Simulation summary

interstitial Hf in amorphous Zr41Si11N48, starting positions at the largest voids, after relaxation, mean over sites by r2SCAN (remark: this method missed its lab check; a learned potential made the glass; an estimate, as the glass settled further at some sites; single hops understate the barrier to diffusion) => saddle-point solution energy of the lowest-barrier hop vs. bulk Hf 0.94 eV
interstitial Zn in amorphous Ru46W28N26, starting positions at the largest voids, after relaxation, mean over sites by PBEsol on r2SCAN geometries (remark: the same calculation in r2SCAN missed its lab check; a learned potential made the glass; the glass settled further at some sites; an estimate, as the glass settled further at some sites; single hops understate the barrier to diffusion) => saddle-point solution energy of the lowest-barrier hop vs. bulk Zn 1.41 eV
interstitial In in amorphous Ru46W28N26, starting positions at the largest voids, after relaxation, mean over sites by RPBE on r2SCAN geometries (remark: the same calculation in r2SCAN missed its lab check; a learned potential made the glass; other atoms move most in some hops; an estimate, as the glass settled further at some sites; single hops understate the barrier to diffusion) => saddle-point solution energy of the lowest-barrier hop vs. bulk In 3.05 eV
interstitial Cu in amorphous TiN, starting positions at the largest voids, after relaxation, mean over sites by r2SCAN (remark: this method missed its lab check; a learned potential made the glass; an estimate, as the glass settled further at some sites; single hops understate the barrier to diffusion) => saddle-point solution energy of the lowest-barrier hop vs. bulk Cu 2.50 eV
an extra P atom in amorphous Cu50Ta50, relaxed from the largest voids, mean over sites by r2SCAN (remark: not checked against measurements; a learned potential made the glass; some hops end in hardly any well; other atoms move most in some hops) => saddle-point solution energy of the lowest-barrier hop vs. bulk P -0.48 eV
interstitial Ge in amorphous Ta4N5, starting positions at the largest voids, after relaxation, mean over sites by RPBE on r2SCAN geometries (remark: the same calculation in r2SCAN missed its lab check; a learned potential made the glass; other atoms move most in some hops; an estimate, as the glass settled further at some sites; some hops end in hardly any well; single hops understate the barrier to diffusion) => saddle-point solution energy of the lowest-barrier hop vs. bulk Ge 3.29 eV
interstitial W in amorphous Ta2N, starting positions at the largest voids, after relaxation, mean over sites by r2SCAN (remark: this method missed its lab check; a learned potential made the glass; the glass settled further at some sites; a lower path may be missing; an estimate, as the glass settled further at some sites; single hops understate the barrier to diffusion) => saddle-point solution energy of the lowest-barrier hop vs. bulk W 2.82 eV